Computed values

Q: What does r2SCAN give for the Pd3Ag8(1 0 0) surface (C2/m, #12) (8.6 Å thick film)?
A: The E_surf is 1.2 J m⁻².

Task: estimate the BLYP result for the TaTi2O6(0 0 1) surface (P42/mnm, #136) (17.9 Å thick film) (remark: doubtful: it includes the strain energy of another functional's geometry).
Answer: E_surf 0.9 J m⁻²

Q: What does LDA give for the CsHgBiF6(11-20) surface (P312, #149) (12.5 Å thick film) (remark: doubtful: it includes the strain energy of another functional's geometry)?
A: The E_surf is 0.4 J m⁻².

Task: estimate the HSE06 result for the KCuTe(11-20) surface (P-6m2, #187) (6.6 Å thick film).
Answer: E_surf 0.3 J m⁻²